1. germanium ditelluride(110) surface (I4̄2d), d_slab = 8.3 Å: DFT-PBEsol surface energy 0.30 J/m2